Calculated properties

Sn2Be2AsP3 in C2 was studied in r2SCAN, where its rms displacement u_rms of As along [100] at T = 298 K equals 0.083 Å, its root-mean-square displacement of arsenic atoms along b at 298 K equals 0.080 Å, its root mean square atomic displacement (As, ∥ c, 298 K) equals 0.082 Å, its rms displacement u_rms of P along [100] at T = 298 K equals 0.080 Å, its root-mean-square displacement of phosphorus atoms along b at 298 K equals 0.081 Å and its root mean square atomic displacement (P, ∥ c, 298 K) equals 0.081 Å.